Calculated properties

When an O atom (neighbours Zn at 2.00 Å (which has 4 O), In at 2.03 Å (6 O), In at 2.09 Å (5 O); 3.78 Å from the defect) at an O vacancy (charge 0; the missing O was bonded to 3 In; nearest metals In at 1.9 Å, In at 2.1 Å, In at 2.4 Å, Ga at 3.3 Å and Ga at 3.6 Å) in low-density non-crystalline InGaZnO4 (mass density 4.75 g/cm³) is calculated with DFT (r2SCAN) (remark: such values missed their lab check; a learned potential made the glass), the quadrupole coupling C_Q of ¹⁷O is 3.95 MHz and the field-gradient asymmetry η is 0.54.